According to HSE06 on r2SCAN+rVV10 geometries, a free-standing (101) film of 8 cation layers cut from polar orthorhombic (Pca21) HfO2 (polar axis c, with 1 HF taken up on each face per 36 Å² cell) (remark: not checked against measurements; the bare film is only metastable; it may have no barrier to the lower form; sensitive to the arrangement of H; only metastable) has an IE shift vs. bare film (from bulk E_v, avg. of both faces) of 1.21 eV.

At the HSE06 on r2SCAN+rVV10 geometries level, a free-standing (011) film of 8 cation layers cut from polar orthorhombic (Pca21) Hf0.5Zr0.5O2 (polar axis c, Hf and Zr in alternate planes, with 2 × (F⁻ added on the positive face and O replaced by F on the negative face) per 37 Å² cell) (remark: not checked against measurements; the bare film is only metastable; it may have no barrier to the lower form; only metastable) shows an IE shift vs. bare film (from bulk E_v, avg. of both faces) of -0.22 eV.

At the HSE06 on r2SCAN+rVV10 geometries level, a Pca2_1 ZrO2 (100) slab in vacuum (6 cation layers) (polar axis c, with 2 NH3 taken up on each face per 26 Å² cell) (remark: not checked against measurements; the bare film is only metastable; sensitive to the arrangement of H) shows an IE shift vs. bare film (from bulk E_v, avg. of both faces) of -3.55 eV.